First-principles data

| compound | system | theory | remark | result |
|---|---|---|---|---|
| clean TiN(100) surface | H2O adsorbed on a full inhibitor layer of butylphosphonic acid (bound by BuPO3H2 → PC4H10O3* + ½ H2; 5.6 per nm²), in-plane cell area 1.78 nm² | transition-state theory on optB88-vdW//r²SCAN+rVV10 | r2SCAN+rVV10 missed its lab check on layers' densities and losses; its electronic state is in doubt | Arrhenius activation energy of molecular desorption at 250 °C 0.05 eV; log10 k_des (k_des in s⁻¹) for desorption of the intact molecule at 150 °C 12.6; log10 k_des (k_des in s⁻¹) for desorption of the intact molecule at 250 °C 12.7; log10 k_des (k_des in s⁻¹) for desorption of the intact molecule at 350 °C 12.8; log10 k_des (k_des in s⁻¹) for desorption of the intact molecule at 450 °C 12.8 |
| bare W(110) | reaction Hf(OiPr)4 → C12H27HfO4* + H* (by C-H scission; Hf(OiPr)4 = tetraisopropoxohafnium) at a full inhibitor layer of aniline (bound by aniline → C6H6N* + ½ H2; 2.7 per nm²), 1.48 nm² cell, gas at 10 Pa | transition-state theory on optB88-vdW//r²SCAN+rVV10 | not checked against measurements; assumes that the H is carried off; with estimated vibrations | log10 of the net rate per site in s⁻¹ at 150 °C, for this reaction in the absence of competing ones -6.2; log10 of the net rate per site in s⁻¹ at 250 °C, for this reaction in the absence of competing ones -4.5; log10 of the net rate per site in s⁻¹ at 350 °C, for this reaction in the absence of competing ones -4.8 |
| pristine Ru(0001) | reaction [C4H11O3Si]H* + HfCp(NMe2)3 → [C4H11O3Si]Hf(C5H5)(NMe2)2* + HNMe2 (HfCp(NMe2)3 = (cyclopentadienyl)tris(dimethylamido)hafnium) at a full inhibitor layer of butyltrihydroxysilane (bound by Si(nBu)(OH)3 → SiC4H11O3* + ½ H2; 5.1 per nm²), in-plane cell area 1.57 nm² | rev-vdW-DF2//r²SCAN+rVV10 | not checked against measurements; from a constrained structure, not a true saddle | TS energy relative to separated reactants 3.72 eV; E_a from the adsorbed state 4.36 eV |
| wurtzite CoO(0001) with 5.7 bridging OH per nm² (a model of native cobalt oxide) | reaction RuCpEt(CO)2 → C9H9O2Ru* + H* (by C-H scission; RuCpEt(CO)2 = dicarbonyl(cyclopentadienyl)(ethyl)ruthenium), in-plane cell area 1.40 nm² | r²SCAN+rVV10 | - | Bader charge of the reacting Co atom at the transition state 1.25 e; Bader charge of the reacting O atom at the transition state -1.22 e; Bader charge of the reacting C atom at the transition state -0.46 e; Bader charge of the reacting H atom at the transition state 0.41 e |
| a-SiO2 slab with 4.1 surface OH per nm² | dicarbonyl(methylcyclopentadienyl)(nitrosyl)molybdenum adsorbed on a full inhibitor layer of bis(dimethylamino)dimethylsilane (bound by SiMe2(NMe2)2 + H* → SiC4H12N* + C2H7N; 2.1 per nm²), less one molecule per cell,, 1.45 nm² supercell, gas pressure 10 Pa | transition-state theory on HSE06-D3(BJ)//r²SCAN+rVV10 | not checked against measurements; one patch of a glass that a learned potential made; the reference layer relaxed to a lower form; the slab has a lower form; with estimated vibrations | log10 of the equilibrium site occupancy (fraction of sites) by the intact molecule at 250 °C, neglecting reactions -6.6 |
| amorphous HfO2 with 6.7 OH per nm² | reaction O-H* + Si2H6 → O-SiH3* + SiH4, 1.19 nm² cell, gas at 10 Pa | transition-state theory on HSE06-D3(BJ)//r²SCAN+rVV10 | r2SCAN+rVV10 missed its lab check on sticking probabilities; one patch of a glass that a learned potential made; with estimated vibrations | log10 of the net rate per site in s⁻¹ at 150 °C, for this reaction in the absence of competing ones -2.6; log10 of the net rate per site in s⁻¹ at 250 °C, for this reaction in the absence of competing ones -2.1; log10 of the net rate per site in s⁻¹ at 350 °C, for this reaction in the absence of competing ones -1.8; log10 of the net rate per site in s⁻¹ at 450 °C, for this reaction in the absence of competing ones -1.6 |
| Si(110) surface with each topmost Si atom capped by one hydrogen atom | reaction MoCl5 → MoCl5* (in which the surface's Si-Si bond parts), 1.25 nm² supercell, gas pressure 10 Pa | transition-state theory on rev-vdW-DF2//r²SCAN+rVV10 | this method missed its lab check on sticking probabilities; the product can fall back, so it assumes a further step that takes 1 s; with estimated vibrations | log10 of the net rate per site in s⁻¹ at 150 °C, for this reaction in the absence of competing ones -17.6; log10 of the net rate per site in s⁻¹ at 250 °C, for this reaction in the absence of competing ones -16.8; log10 of the net rate per site in s⁻¹ at 350 °C, for this reaction in the absence of competing ones -16.3; log10 of the net rate per site in s⁻¹ at 450 °C, for this reaction in the absence of competing ones -15.9 |
| amorphous Si3N4 film surface with NH2 and NH site densities of 4.3 and 4.3 nm⁻², respectively | reaction N-H* + Mn(iPr-amd)2 → N-Mn(iPr-amd)* + HiPr-amd (Mn(iPr-amd)2 = bis(N,N'-diisopropylacetamidinato)manganese), 2.33 nm² supercell, gas pressure 10 Pa | transition-state theory on ωB97M-V//r²SCAN+rVV10 | r2SCAN+rVV10 missed its lab check on sticking probabilities; a higher saddle may lie on the way; its edge-sharing tetrahedra may be unusually reactive; one patch of a glass that a learned potential made; the adsorbed molecule has a nearly broken bond; the slab has a lower form | log10 of the net rate per site in s⁻¹ at 150 °C, for this reaction in the absence of competing ones 3.5; log10 of the net rate per site in s⁻¹ at 250 °C, for this reaction in the absence of competing ones 3.6; log10 of the net rate per site in s⁻¹ at 350 °C, for this reaction in the absence of competing ones 3.4; log10 of the net rate per site in s⁻¹ at 450 °C, for this reaction in the absence of competing ones 3.2 |
| pristine Cu(100) | reaction MoCl5 → MoCl4* + Cl* at a full inhibitor layer of butanethiol (bound by BuSH → C4H9S* + ½ H2; 5.9 per nm²), in-plane cell area 1.01 nm² | r²SCAN+rVV10 | an unconfirmed saddle | transition-state Mo–Cl distance (reacting atoms) 2.67 Å; transition-state Cl–Cu distance (reacting atoms) 2.99 Å |
| hydroxyl-covered wurtzite ZnO(0001) (bridging OH coverage 5.6 nm⁻²) | reaction O-H* + MoCl5 → O-MoCl4* + HCl, in-plane cell area 1.08 nm² | optB88-vdW//r²SCAN+rVV10 | r2SCAN+rVV10 missed its lab check on barriers; a higher saddle may lie on the way; the polar slab has an unscreened field; the saddle may be that of another motion | TS energy relative to separated reactants -2.97 eV |
| bare C54-phase TiSi2(001) | reaction C2H5O* → C2H5* + O* at a full inhibitor layer of ethanol (bound by EtOH → C2H5O* + H*; 5.1 per nm²), in-plane cell area 1.57 nm² | rev-vdW-DF2//r²SCAN+rVV10 | r2SCAN+rVV10 missed its lab check on layers' densities and losses; other bonds change too; the products may lie far above their lowest places; the slab has a lower form | energy of reaction to the adsorbed products 0.22 eV |
| pristine Mo(110) | reaction MoF6 → MoF4* + F* + F* at a full inhibitor layer of pyridine (bound by pyridine → C5H4N* + ½ H2; 4.6 per nm²), less one molecule per cell,, 1.54 nm² supercell, gas pressure 10 Pa | transition-state theory on r²SCAN+rVV10 | not checked against measurements; an unconfirmed saddle; the inhibitors move aside, over an unknown barrier; with estimated vibrations | Arrhenius activation energy E_a with the adsorbed state as initial state, T = 400 °C 0.01 eV; log10 of the forward prefactor in s⁻¹ at 400 °C, with the adsorbed state as the initial state 13.2; log10 of the rate constant from the adsorbed state in s⁻¹ at 400 °C 13.1; decadic logarithm of the reverse reaction rate constant, k in s⁻¹, at 400 °C 8.9; lg(r_f / s⁻¹) per site, reverse reaction excluded, T = 400 °C 4.1 |
| bare WC(0001) with an outermost W layer | MoO2Cl2 adsorbed on a full inhibitor layer of (dimethylamino)trimethylsilane (bound by SiMe3(NMe2) → SiC4H12N* + CH3*; 1.1 per nm²), 0.88 nm² supercell, gas pressure 10 Pa | transition-state theory on optB88-vdW//r²SCAN+rVV10 | not checked against measurements; with estimated vibrations | log10 of the equilibrium site occupancy (fraction of sites) by the intact molecule at 400 °C, neglecting reactions 0.0 |
| bare TaN(100), cubic phase, distorted | reaction Hf(OiPr)4 → C12H27HfO4* + H* (by C-H scission, on the surface's metal atoms; Hf(OiPr)4 = tetraisopropoxohafnium), in-plane cell area 1.54 nm² | rev-vdW-DF2//r²SCAN+rVV10 | r2SCAN+rVV10 missed its lab check on barriers; a structure isn't fully relaxed; its electronic state is in doubt; the ideal slab's distortion is peculiar to this cell | E_a from the adsorbed state 1.12 eV; TS energy relative to separated reactants -2.96 eV |
| disordered RuO2 layer on Ru(0001), with 3.8 OH per nm² (a model of ruthenium's native oxide) | reaction C4H12NSi* + H2 → C4H13NSi + H* at a full inhibitor layer of bis(dimethylamino)dimethylsilane (bound by SiMe2(NMe2)2 + H* → SiC4H12N* + C2H7N; 1.9 per nm²), 1.57 nm² cell, gas at 10 Pa | transition-state theory on optB88-vdW//r²SCAN+rVV10 | r2SCAN+rVV10 missed its lab check on layers' densities and losses; its electronic state is in doubt; one patch of a glass that a learned potential made; the loss may only thin the layer; the reference surface relaxed to a lower form; with estimated vibrations | log10 of the net rate per site in s⁻¹ at 150 °C, for this reaction in the absence of competing ones -21.9; log10 of the net rate per site in s⁻¹ at 250 °C, for this reaction in the absence of competing ones -16.2; log10 of the net rate per site in s⁻¹ at 350 °C, for this reaction in the absence of competing ones -12.8; log10 of the net rate per site in s⁻¹ at 450 °C, for this reaction in the absence of competing ones -10.4 |
| Ge(100)-(2×1), with one H on each dimer atom | reaction Ge-H* + Hf(NMe2)4 → Ge-NMe2* + HfH(NMe2)3 (Hf(NMe2)4 = tetrakis(dimethylamido)hafnium), 1.28 nm² cell | HSE06-D3(BJ)//r²SCAN+rVV10 | r2SCAN+rVV10 missed its lab check on barriers; a lower path may exist | E_a from the adsorbed state 1.02 eV; TS energy relative to separated reactants 0.17 eV |